HSE06-D3(BJ)//r2SCAN+rVV10 with a ωB97M-V cluster correction run on single-silanol-terminated (101) surface of α-cristobalite SiO2 with a hydroxyl density of 4.9 nm⁻², etch step (*O)3SiF + NH3(g) → (*O)2SiF(NH2) + *OH (NH3 breaking the Si-O back bond), lateral cell size: 1.63 nm² (remark: not checked against measurements) finished: adsorption energy before reaction (negative if bound) = -0.78 eV, reaction energy (from the separated reactants to the product) = 0.34 eV
rev-vdW-DF2//r2SCAN+rVV10 run on otherwise H-covered Si(001)-2×1 with unrebonded SB steps, reaction BCl3(g) → BCl2* + Cl* (dissociative adsorption) at two neighbouring atoms of a step's edge (bare Si and bare Si), 4.73 nm² cell (remark: not checked against measurements) finished: adsorption energy before reaction (negative if bound) = -0.84 eV, reaction energy (from the separated reactants to the product) = -2.37 eV
ωB97M-V//r2SCAN+rVV10 run on Si0.5Ge0.5(100)-(2×1), with one H on each dimer atom, reaction Si-H* + SiH3(NiPr2) → Si-SiH3* + HNiPr2 (ligand exchange on a hydrogen-ended surface), 1.22 nm² cell (remark: not checked against measurements; one random arrangement of the alloy) finished: adsorption energy before reaction (negative if bound) = -0.58 eV, reaction energy (from the separated reactants to the separated products) = 0.05 eV
r2SCAN+rVV10 run on uncovered monoclinic HfO2 (001), etch step PF3(g) → F (on 2 Hf) + PF2 (on 1 Hf and 1 O) (PF3 breaking its P-F bond), in-plane supercell area: 1.06 nm2 (remark: not checked against measurements; the surface is metastable, as it has a lower form) finished: adsorption energy before reaction (negative if bound) = -0.87 eV, reaction energy (from the separated reactants to the product) = -3.26 eV
RPBE//r2SCAN+rVV10 run on β-Si3N4(0001), surface coverage 6.0 NH2 nm⁻² and 6.0 NH nm⁻², reaction N-SiCl3* + N2H4 → N-SiCl2(NHNH2)* + HCl (co-reactant's ligand exchange; following N-H* + SiCl4 → N-SiCl3* + HCl; the grafted Si is bonded to one NH of the surface), 1.50 nm² simulation cell (remark: not checked against measurements) finished: adsorption energy before reaction (negative if bound) = 0.14 eV, reaction energy (from the separated reactants to the separated products, at the best site found) = 0.42 eV
RPBE//r2SCAN+rVV10 run on Ge(100)-(2×1) with OH-Ge-Ge-H dimers, all oriented the same way along the row, reaction O-H* + SiMe3(NMe2) → O-SiMe3* + HNMe2 (first ligand exchange), 1.28 nm² simulation cell (remark: not checked against measurements) finished: adsorption energy before reaction (negative if bound) = 0.14 eV, reaction energy (from the separated reactants to the separated products) = -0.43 eV, reaction energy (from the separated reactants to the adsorbed products, before desorption) = -0.24 eV, desorption energy of the gaseous product = -0.20 eV